Calculated properties

Crystal & Space group & System & Method & Remark & Result \\
\hline
β-gallia & - & V$_{\mathrm{O}}$–N$_{\mathrm{O}}$ pair, on the O site with 4 Ga neighbours at a mean 2.01 Å and the O site with 3 Ga neighbours at a mean 1.87 Å, net spin 1 μB at charge +2 and 0 μB at charge +1, in a metastable form at charge +1 & HISS & such values missed their lab check & E$_{rel}$ (q = +2, from the q = +1 geometry) 1.19 eV; HR factor, q = +2, starting at the q = +1 geometry 28; 1D effective phonon energy ħΩ, charge +2, +2/+1 CCD 38 meV; E$_{rel}$ (q = +1, from the q = +2 geometry) 1.21 eV; HR factor, q = +1, starting at the q = +2 geometry 27; 1D effective phonon energy ħΩ, charge +1, +2/+1 CCD 39 meV \\
diamond-cubic Ge & Fd-3m & Al on Ge's site next to In on Ge's site, net spin 1 μB at charge -1 and 0 μB at charge -2 & HISS & the pair isn't bound at some charges; such values missed their lab check & E$_{rel}$ (q = -1, from the q = -2 geometry) 0.17 eV; HR factor, q = -1, starting at the q = -2 geometry 11; 1D effective phonon energy ħΩ, charge -1, -1/-2 CCD 16 meV; E$_{rel}$ (q = -2, from the q = -1 geometry) 0.20 eV; HR factor, q = -2, starting at the q = -1 geometry 11; 1D effective phonon energy ħΩ, charge -2, -1/-2 CCD 19 meV \\
hexagonal lanthanum(III) oxide & P-3m1, trigonal & Fe$_{\mathrm{La}}$, net spin 4 μB at charge -1 and 3 μB at charge -2 & HISS & it has rearranged away from the named sites; a lower electronic state was found; such values missed their lab check & E$_{rel}$ (q = -1, from the q = -2 geometry) 1.80 eV; E$_{rel}$ (q = -2, from the q = -1 geometry) 1.48 eV \\
cubic yttrium(III) oxide & - & O$_{\mathrm{i}}$, net spin 0 μB at charge 0 and 1 μB at charge -1, in a metastable form at charge 0 & DFT-r2SCAN & one charge is never the lowest (negative U); from an extrapolated curve; such values missed their lab check & E$_{rel}$ (q = 0, from the q = -1 geometry) 1.79 eV; E$_{rel}$ (q = -1, from the q = 0 geometry) 4.24 eV \\
4H-carborundum & - & Cl$_{\mathrm{C}}$–C$_{\mathrm{Si}}$ pair, on the hexagonal site of C and the quasi-cubic site of Si, net spin 0 μB at charge +3 and 1 μB at charge +2, in a metastable form at charge +2 & DFT-HSE06 & such values missed their lab check & E$_{rel}$ (q = +3, from the q = +2 geometry) 0.39 eV; HR factor, q = +3, starting at the q = +2 geometry 4.7; 1D effective phonon energy ħΩ, charge +3, +3/+2 CCD 76 meV; E$_{rel}$ (q = +2, from the q = +3 geometry) 0.36 eV; HR factor, q = +2, starting at the q = +3 geometry 4.5; 1D effective phonon energy ħΩ, charge +2, +3/+2 CCD 72 meV \\
beta-Si3N4 & P63/m & P on Si's site next to P on Si's site, net spin 1 μB at charge -1 and 0 μB at charge -2 & HISS & it has rearranged away from the named sites; one charge is never the lowest (negative U); such values missed their lab check & E$_{rel}$ (q = -1, from the q = -2 geometry) 1.44 eV; HR factor, q = -1, starting at the q = -2 geometry 28; 1D effective phonon energy ħΩ, charge -1, -1/-2 CCD 47 meV; E$_{rel}$ (q = -2, from the q = -1 geometry) 1.34 eV; HR factor, q = -2, starting at the q = -1 geometry 22; 1D effective phonon energy ħΩ, charge -2, -1/-2 CCD 55 meV \\
B4 ZnO & - & substitutional Tc on the Zn site, net spin 3 μB at charge +2 and 4 μB at charge +1, in a metastable form at charge +2 & DFT-r2SCAN & such values missed their lab check & E$_{rel}$ (q = +2, from the q = +1 geometry) 0.99 eV; HR factor, q = +2, starting at the q = +1 geometry 30; 1D effective phonon energy ħΩ, charge +2, +2/+1 CCD 29 meV; 1D effective phonon energy ħΩ, charge +1, +2/+1 CCD 26 meV \\
monoclinic ZrO2 & P21/c & Se on O's site, on the O site with 3 Zr neighbours at a mean 2.09 Å, net spin 0 μB at charge 0 and 1 μB at charge -1 & HISS & such values missed their lab check & E$_{rel}$ (q = 0, from the q = -1 geometry) 0.93 eV; HR factor, q = 0, starting at the q = -1 geometry 19; 1D effective phonon energy ħΩ, charge 0, 0/-1 CCD 41 meV; 1D effective phonon energy ħΩ, charge -1, 0/-1 CCD 37 meV \\
wurtzite aluminium nitride & - & Al$_{\mathrm{i}}$, net spin 0 μB at charge +3 and 1 μB at charge +2, in a metastable form at charge +2 & DFT-HSE06 & one charge is never the lowest (negative U); from an extrapolated curve; such values missed their lab check & E$_{rel}$ (q = +2, from the q = +3 geometry) 1.41 eV \\
wurtzite gallium mononitride & - & V$_{\mathrm{N}}$–As$_{\mathrm{N}}$ pair, net spin 1 μB at charge +2 and 0 μB at charge +1 & DFT-HSE06 & one charge is never the lowest (negative U); such values missed their lab check & E$_{rel}$ (q = +2, from the q = +1 geometry) 0.61 eV; HR factor, q = +2, starting at the q = +1 geometry 24; 1D effective phonon energy ħΩ, charge +2, +2/+1 CCD 20 meV; E$_{rel}$ (q = +1, from the q = +2 geometry) 0.79 eV; HR factor, q = +1, starting at the q = +2 geometry 28; 1D effective phonon energy ħΩ, charge +1, +2/+1 CCD 25 meV \\